Computed values

orthorhombic MnFe2Al (Immm), Cd_Al center, +0.75% biaxial strain in the (100) plane (cubic {110}), 1 in 8 substituted | GGA-PBEsol | lattice parameter along the a axis 3.981 angstrom | cell parameter along the b axis 3.990 angstrom | unit-cell edge length c 5.628 angstrom | avg. dopant–NN distance (8 neighbors) 2.517 angstrom | change in average atomic volume 0.932 %
cubic NaCu2 (Fd-3m), neutral v_Cu center, 48-atom supercell | r2SCAN meta-GGA | largest host-atom relaxation distance 0.120 angstrom
MnP-type NiSi (001) (Pnma), slab thickness = 8.5 Å | RPBE (remark: doubtful: it includes the strain energy of another functional's geometry) | surface energy per unit area 1.91 J/m²
monoclinic In3PAsSb (Pm), neutral P_In center (site 1 of 6), 24-atom simulation cell, with respect to the elemental phases | GGA-PBE | formation enthalpy 1.57 eV
tetragonal CsFe2As2 (I4/mmm) | r2SCAN meta-GGA | net magnetic moment μ 0.46 Bohr magnetons per atom
CuAuSn, (001) film, about 13 Å thick | PW91 | workfunction 4.58 eV
Sn3S2Se4 (Cm), sheet, 1 layer | r2SCAN+D3(BJ) (remark: doubtful: it includes the strain energy of another functional's geometry) | formation enthalpy -0.42 eV/atom
α-PbF2 (Pnma), (010) surface, 7.7 Å film | HSE06@PBE | calculated minimum direct energy gap 5.713 eV [expt.: bulk PbF2 (cubic, Fm-3m): band gap 5.0 eV]
cubic ScF3 | GGA-PBEsol | ε_s 8.1
cubic Co3Cu (111) (Pm-3m), slab thickness = 8.2 Å | GGA-PBEsol | workfunction 5.08 eV
orthorhombic ordered Sn0.5Ge0.5O2 (100) (Pmn21), slab thickness = 9.3 Å | SCAN | electron affinity χ 6.29 eV
trigonal WTiMoS6 (P3m1), As_S center (site 5 of 6), dopant: As, 16.7% | rev-vdW-DF2 | average DOS within approximately ±0.4 eV of the Fermi level 0.504 states/eV per atom